Computed values

Crystal & Symmetry & Functional & Bulk elastic modulus [GPa] \\
\hline
RhLaGe & P6$_{3}$/mmc & GGA-PBEsol & 102 \\
LiCsTeBr$_{5}$Cl & P1 & GGA-PBEsol & 12 \\